First-principles data

We ran TASK on r²SCAN geometries on MgZnO$_2$:Mo (Pmc2₁, No. 26) with Mo substituting for 3.12% of the Zn (6.6×10²⁰ cm⁻³) (ordered alloy, periodic array of neutral dopants, at the undoped r2SCAN lattice, site symmetry 1, no spin-orbit coupling) (remark: not checked against measurements; another form is close in energy, and other methods may prefer it; its carriers are neither clearly free nor bound) and found that its computed mean energy of the third-lowest majority-spin impurity band in the gap above the valence band edge is 3.45 eV, its computed bottom of the third-lowest majority-spin impurity band in the gap (above the valence band edge) is 3.40 eV, its computed top of the third-lowest majority-spin impurity band in the gap (above the valence band edge) is 3.46 eV, its third-lowest in-gap impurity band occupancy, majority channel is 100 %, its share on Mo of the third-lowest majority-spin impurity band in the gap is 69 % and its share on Mo's neighbors of the third-lowest majority-spin impurity band in the gap is 22 %.